DFT results

[Stillinger-Weber (force field)] HgZnSe2 (P3m1): bulk modulus B0 = 59 GPa
[r2SCAN] hexagonal Ta2WN3 (P-62m): bulk modulus B0 = 335 GPa